Computed values

Au⁺ + Br + 2e⁻ channel of gas-phase AuBr electron ionization
functional: r2SCAN-D4//ωB97X-D3(BJ)
remark: not checked against measurements
thermodynamic threshold energy at 0 K: 12.34 eV

gas-phase ion-pair formation e⁻ + SiMe(vinyl) → SiMe⁺ + C2H3⁻ + e⁻
functional: B2GP-PLYP-D3(BJ)//ωB97X-D3(BJ)
remark: not checked against measurements
thermodynamic threshold energy at 0 K: 9.98 eV